{"compound": "low-cristobalite SiO₂(101) carrying 4.9 single (Q³) SiOH groups per 100 Å²", "system": "reaction O-H* + SiH2Me2 → O-SiHMe2* + H2 (first ligand exchange), cell area 1.63 nm²", "method": "r2SCAN+rVV10", "new Si-O bond length in the product [Å]": 1.66}
{"compound": "Si(110) with a monolayer of H (one on each outermost Si atom)", "system": "etch step (*Si)(*SiH)2Si(NH2) + H2O(g) → (*Si)(*SiH)Si(NH2)(OH) + *SiH2 (H2O breaking the Si-Si chain bond), cell area 1.25 nm²", "method": "r2SCAN+rVV10", "new Si-O bond length in the product [Å]": 1.68, "new Si-H bond length in the product [Å]": 1.50}